1. diamond (carbon), substitutional calcium impurity (CaC), charge-neutral: r2SCAN (remark: rough, as its electronic state depends on the k-points; sensitive to a small gap between the defect's levels) on-site force constant of Ca (softest direction) 19.9 eV/Å², on-site force constant of Ca (intermediate direction) 29.7 eV/Å², on-site force constant of Ca (stiffest direction) 60.6 eV/Å²
2. gas-phase Cp protonolysis RuEtCp(CO)2 + CH$_3$SH → Ru(C$_2$H$_5$)(CH$_3$S)(CO)$_2$ + CpH: ωB97X-D3(BJ) Ru-S distance (new bond in the first product) 2.29 Å, Ru-S Mayer bond order (new bond in the first product) 1.01, Hirshfeld charge on the Ru in the first product 0.29 e, H-C distance (new bond in the second product) 1.11 Å, H-C Mayer bond order (new bond in the second product) 0.92
3. monoclinic ZrO2 [P21/c], Ge on Zr's site next to Nb on Zr's site, charge 0, spin 1/2, about C1 symmetry, nucleus: Zr with 7 O at 2.05 to 2.28 Å, 3.65 Å from the atom with the most spin: r2SCAN on HSE06 geometries (remark: hardly checked against measurements for such a metal; this charge is never the stable one; the isotropic part lacks core polarization; in a test radical the isotropic part was over 25% off the all-electron value) axial ⁹¹Zr hyperfine coupling b (A∥ = a + 2b) -1.40 MHz
4. m-hafnium(IV) oxide, nitrogen-nitrogen pair (NO–NO), 3-fold Hf-coordinated O site (mean distance 2.08 Å) and 3-fold Hf-coordinated O site (mean distance 2.08 Å), total magnetic moment 1 μB for q = +1 and 0 μB for q = 0: HSE06 (remark: it has rearranged away from the named sites; one charge is never the lowest (negative U); such barriers missed their lab check, and real ones can be far lower) classical capture barrier from the configuration-coordinate curves (electron capture at charge +1) 1.17 eV, Marcus capture barrier (electron capture at charge +1) 0.34 eV